With HSE06 on r2SCAN geometries, we obtain for an In atom (with a share of the trapped electrons; neighbours O at 2.08, 2.14, 2.31 and 2.39 Å; nearest metal Zn at 2.51 Å; 3.5 Å from the defect) at interstitial H (charge -1; as a hydroxyl; nearest metals Zn at 2.5 Å, In at 2.6 Å, In at 2.8 Å, Zn at 2.8 Å and In at 3.5 Å) in a-InZnO (In:Zn = 1:1) (remark: such values missed their lab check, which had only other elements; a learned potential made the glass; it may ionize in a larger cell; metals trap two of the electrons, and in HSE06 such forms are almost never as stable as charge +1; includes a lasting rearrangement of the glass) a ¹¹⁵In NQCC (C_Q) of -403 MHz and an asymmetry parameter of the nuclear quadrupole interaction of 0.23.
Calculations on an O atom (neighbours Ga at 1.84 Å (which has 4 O), Ga at 1.89 Å (4 O), Zn at 2.01 Å (5 O); 2.53 Å from the defect) at an O vacancy with one H 3.9 Å away (charge -1; as H on metal; the missing O was bonded to 2 In and 1 Ga; the metals nearest to the vacant site are In at 1.6 Å, In at 2.0 Å, In at 2.9 Å, In at 3.5 Å and Ga at 3.5 Å) in amorphous InGaZnO4 with a low mass density of 5.24 g cm⁻³ with r²SCAN (remark: not checked against measurements; a learned potential made the glass; metals trap two of the electrons, and in HSE06 such forms are almost never as stable as charge +1; without the cell's charged background, about 0.2 eV higher per unit of positive charge; with the core hole its sign may differ) yield an initial-state chemical shift of the O 1s binding energy from its mean in the defect-free film of 0.06 eV and an O 1s BE shift (initial state only, same atom, defective minus pristine) of -0.81 eV.
Calculations on Mo on Zn's site in MgZnO2 (Pmc21) (an ordered alloy, with the pure elements as reservoirs) with rev-vdW-DF2 with HSE06 band edges (remark: an unsure finite-size correction; not checked against measurements) yield a defect formation energy at mid-gap of 0.44 eV and a lowest-formation-energy charge state at midgap of 2 e.
Calculations on the reaction H3PO4 + W(O)2(OH)(NHW(O)2(OH)) → W(O)2(OH)(OP(O)(OH)2) + W(O)2(OH)(NH2) in aqueous solution (undissociated molecules at 1 mol/L in pure water, no explicit solvent) with DLPNO-CCSD(T)/CBS//B3LYP-D4 plus ωB97M-V/SMD solvation (remark: checked against only a few measurements) yield a G(products) − G(reactants) at 25 °C of -47.1 kJ/mol.
Calculations on a W atom (bonded to 1 H at 1.85 Å and 10 W at 2.70 to 3.24 Å; bonded to the added H; 3.1 Å into the electrode from the electrode's outer plane that the polarization points towards) at interstitial H (3.0 Å into the electrode from the electrode's outer plane that the polarization points towards) in a stack of orthorhombic Hf0.5Zr0.5O2 between W(001) electrodes with r2SCAN ΔSCF (remark: atoms' shifts narrowly missed their lab check; one small model of the interface) yield a W 4f core-level shift relative to the same atom in the defect-free structure of 0.07 eV.
Calculations on an O atom (bonded to 3 Zn; 2.80 Å from the defect) at interstitial H (charge -1; as a hydroxyl; nearest metals Zn at 2.4 Å, Zn at 2.5 Å, Ga at 2.6 Å, Zn at 2.7 Å and Ga at 3.2 Å) in amorphous Ga-Zn oxide (Ga:Zn = 1:2) with r²SCAN (remark: not checked against measurements; a learned potential made the glass; the structure isn't a minimum in HSE06; metals trap two of the electrons, and in HSE06 such forms are almost never as stable as charge +1; includes a lasting rearrangement of the glass; without the cell's charged background, about 0.2 eV higher per unit of positive charge; with the core hole its sign may differ) yield an initial-state chemical shift of the O 1s binding energy from its mean in the defect-free film of -0.91 eV and an O 1s BE shift (initial state only, same atom, defective minus pristine) of 0.04 eV.
With RPBE, we obtain for the fcc Ir Σ3(112)[1-10] symmetric tilt GB with Ti solute (1.38 solute atoms per nm²) (remark: the same calculation in r2SCAN missed its lab check; the solute's site lies off the boundary plane) a strongest-binding-site segregation energy, relative to the most stable site in bulk Ir (negative if bound) of 0.08 eV.
With HSE06-D3(BJ)//r2SCAN+rVV10 with a CCSD(T) cluster correction, we obtain for the reaction SnCl3* + H* → SnCl2* + HCl(g) (elimination from an adsorbed fragment; the group's Cl leaves with the other site's H, and its Sn atom bonds to that site) at two bonded surface atoms (Ge-SnCl3 and Ge-H) on otherwise passivated Si(110):H surface (1.25 nm² cell) (remark: not checked against measurements) a reaction energy to the separated products of 2.15 eV, a ΔE_r to the adsorbed state, before desorption of 2.06 eV and an energy of desorption of the volatile reaction product of 0.09 eV.
With HSE06, we obtain for an O vacancy with added Cl near the interface of orthorhombic Hf0.5Zr0.5O2(100) on amorphous Al2O3 (0.0 Å into the amorphous Al2O3 from interface 1) (remark: one site in one model; this method missed its lab check) an isotropic Zr-91 hyperfine coupling constant of the atom with the largest spin density, charge state 0 of 108.0 MHz.
Calculations on a Ga atom (bonded to 5 O; 2.15 Å from the defect) at an O vacancy holding one H (charge -1; as H on metal; the missing O was bonded to 1 Ga and 3 Zn; nearest metals Zn at 1.7 Å, Zn at 1.9 Å, Ga at 2.2 Å, Zn at 2.6 Å and Ga at 3.2 Å) in a-GaZnO (Ga:Zn = 1:1) with r²SCAN (remark: not checked against measurements; a learned potential made the glass; metals trap two of the electrons; without the cell's charged background, about 0.2 eV higher per unit of positive charge; with the core hole its sign may differ) yield an initial-state chemical shift of the Ga 1s binding energy from its mean in the defect-free film of -0.31 eV and a Ga 1s BE shift (initial state only, same atom, defective minus pristine) of -0.04 eV.
With r2SCAN+rVV10, we obtain for the reaction Sr-O + H2 → Sr-H + H-O of one molecule with one Sr-O bond in amorphous SrTiO3 (at one 2.59 Å bond picked as typical, with the attacked Sr bonded to 7 O, and the leaving O to 1 Ti and 3 Sr at angles of 89°, 97° and 110° to the bond) (remark: a learned potential made the glass; other bonds change too) a ZPE(pre-reaction complex) − ZPE(free molecule) − ZPE(empty glass) of 0.17 eV.
Calculations on the ligand transfer F* + GeCl4 → Cl* + GeFCl3, which hands Cl to a top Si atom (originally bonded to 3 O and 1 F) on amorphous SiO2 with 4.1 F/nm² (1.45 nm² cell) with r2SCAN+rVV10 (remark: one patch of a glass that a learned potential made; the surface is metastable, as it has a lower form) yield a chlorine-silicon distance in the transition-state geometry, for the bond that forms of 2.18 angstrom, a germanium-fluorine distance in the transition-state geometry, for the bond that forms of 1.95 angstrom, a Ge-Cl separation at the saddle point (bond broken in the reaction) of 2.43 angstrom, a F-Si separation at the saddle point (bond broken in the reaction) of 1.95 angstrom and a minimum possible magnitude of the TS imaginary frequency of 83 1/cm.
Calculations on the etch step *TaO + *Cl → TaOCl(g) (the Ta is an adatom, and takes Cl from the terrace) on Ta(110) with 0.8 Cl/nm² on the terrace (1.23 nm² cell) with r2SCAN+rVV10 (remark: the open-shell product is less sure) yield a ZPVE correction to the reaction energy to the isolated products of -0.03 eV.
Calculations on a Ti atom (in C3H9O3Ti; bonded to 3 O, and to 2 O of the surface) of the adsorbed product of the step O-H* + Ti(OMe)4 → O-Ti(OMe)3* + MeOH on surface-hydroxylated anatase TiO2(001) (4.7 OH_t/nm²) (coverage 0.78 per nm²) with PBEsol ΔSCF on r2SCAN+rVV10 geometries (remark: not checked against measurements; the real surface's full reconstruction is left out; the product may have lower forms; less sure for a transition metal in a compound) yield a core-level Ti 2p3/2 binding-energy shift (relative to Ti bonded to 4 O in gaseous Ti(OMe)4) of 0.35 eV.
Calculations on the band of the rock of CH3 bonded to Si (mixed with the antisymmetric Si-C stretch of CH3 bonded to Si; the lower in wavenumber of 2 such; 2 modes per cell) at the reacting site after the step Si-H* + SiMe3(NMe2) → Si-SiMe3* + HNMe2 on H-passivated Si(111) surface with one H bonded to each top-layer Si (1.2 nm² cell) with PBEsol (remark: not checked against measurements; the product may have lower forms) yield an IR intensity per cell with the field normal to the surface of 0.0 km/mol.
Calculations on the homogeneous gas reaction in which CoH(PF3)3 oxidatively adds SiH2Cl2 to afford CoH(SiH2Cl)Cl(PF3)3 with PBE0-D3(BJ)//ωB97X-D3(BJ) (remark: the same calculation in ωB97M-V missed its lab check on activation energies) yield an enthalpy of activation at 298 K (singlet pathway, from separated reactants) of -16.9 kJ/mol.